First-principles data

compound & space group & case & functional & WF [eV] \\
\hline
Mg7Sn & I4/mmm & (100) surface, 6.7 Å film & BEEF-vdW & 3.8 \\
YGeS & I4/mmm & (100) surface, 5.6 Å film & rev-vdW-DF2 & 4.3 \\
S1 Se1 Te2 Zr2 & Pm & 2D slab, 2-layer slab & LDA & 5.1 \\
TaWCN & P-6m2 & (11-20) surface, 5.8 Å film & HISS & 4.7 \\
Ni$_{5}$Si & - & film, in (010) orientation,, roughly 11 Å in thickness, outermost Ni sites occupied by Cu & LDA & 4.4 \\
Ti$_{4}$CO$_{5}$ & C2/m & (1 0 0) facet, 18.3 Å thick film & LDA+U & 3.5 \\
SrPd$_{2}$Sb$_{2}$ & P4/nmm & (1 0 0) facet, 9.3 Å thick film & r²SCAN+SOC & 4.0 \\
IrCu$_{3}$ & P6$_{3}$/mmc & (10$\bar{1}$0) facet, 13.4 Å thick film & r²SCAN & 5.1 \\
ZrFeSb & P6$_{3}$mc & (11$\bar{2}$0) facet, 10.8 Å thick film & r²SCAN & 4.0 \\
LaAuGe & P-6m2 & (11-20) surface, 8.8 Å film & GGA-PBEsol & 3.7 \\
Sc4TiO4Se4 & C2/m & (100) surface, 6.6 Å film & GGA-PBEsol & 3.7 \\
PdAu4In & - & (100) film, about 9 Å thick (on the ordered crystal's own axes), with Cu for the outermost Au & GGA-PBEsol & 4.6 \\